First-principles data

orthorhombic Ga4CaBaO8(100) (Imm2, #44), O-terminated, with Ga2O2 beneath, from the bulk band edges | r²SCAN | EA: 3.2 eV
Na6CoS4 (P63mc), (11-20) surface, ending in Na (out of NaS) over S (out of NaS), Na, Na2CoS2, Na, NaS, NaS and Na, from the bulk band edges | HSE06 | EA: 0.8 eV
monoclinic PdN2O6(100) (P21/c, #14), terminated by half a plane of O, with O beneath, from the bulk band edges | r2SCAN+rVV10 | EA: 5.4 eV
orthorhombic SnMg2Se4(010) (Pnma, #62), terminated by half a plane of MgSe2, with MgSnSe2 beneath, from the bulk band edges | r2SCAN+rVV10 | EA: 4.0 eV